First-principles data

| crystal | symmetry | case | method | remark | result |
|---|---|---|---|---|---|
| tetragonal Fe₂PtPdNi₂ | P4/mmm | - | MACE-MPA-0 (machine-learned potential) | - | formation energy per atom -0.05 eV/atom |
| monoclinic FeF₂ (iron difluoride) | C2/m | (110) surface, 9.2 Å film | HSE06 | not the ground state | EA 2.49 eV |